Computed values

Within r2SCAN with HSE06 band edges, a Se atom occupying an O lattice site (Se_O) in o-HfO₂ (Pca2₁, no. 29) (site 4a at 0.13 0.43 0.36) (remark: further charges may be stable) is found to have an Ec − ε(+4/+2) of 4.80 eV and an Ec − ε(+2/0) of 4.08 eV.